{"formula": "In-Ga-Zn oxide (amorphous, 2:1:1 metal atomic ratio)", "case": "In atom (bonded to 6 O; 3.98 Å from the defect) at interstitial H (charge -1; as H on metal; nearest metals In at 1.9 Å, In at 1.9 Å, In at 2.9 Å, Zn at 3.3 Å and Ga at 3.4 Å)", "xc": "LAK on r2SCAN geometries", "remark": "such values missed their lab check, which had only other elements; a learned potential made the glass; usually not the lowest form at this charge", "¹¹⁵In quadrupolar coupling constant C_Q [MHz]": 169}